We ran GGA-PBE on K5ClBr4 in I4/mmm (remark: without LO-TO splitting) and found that its highest-frequency Γ mode without LO–TO splitting is 156 cm^-1. We ran MACE-MPA-0 (machine-learned potential) on NiAg₃ in P4/mmm, no. 123 (under uniaxial strain of -1% in the [110] direction) (remark: without LO-TO splitting) and found that its highest-frequency Γ mode without LO–TO splitting is 179 cm^-1. We ran r²SCAN on Pb₂HfTiO₆ in Pmm2, no. 25 (remark: without LO-TO splitting) and found that its highest-frequency Γ mode without LO–TO splitting is 729 cm^-1. We ran GGA-PBEsol on cubic potassium calcium trifluoride (remark: without LO-TO splitting) and found that its highest-frequency Γ mode without LO–TO splitting is 429 cm^-1. We ran PET-OMat-S (machine-learned potential) on Li6CTe in P-6m2 (remark: without LO-TO splitting) and found that its highest-frequency Γ mode without LO–TO splitting is 559 cm^-1. We ran SevenNet-l3i5 (machine-learned potential) on Ta2Nb3N5 in C2/m (remark: without LO-TO splitting) and found that its highest-frequency Γ mode without LO–TO splitting is 539 cm^-1. We ran PBE+rVV10L on rock-salt TiN in Fm-3m (remark: without LO-TO splitting) and found that its highest-frequency Γ mode without LO–TO splitting is 517 cm^-1. We ran r²SCAN on PtS in P42/mmc (remark: without LO-TO splitting) and found that its highest-frequency Γ mode without LO–TO splitting is 475 cm^-1.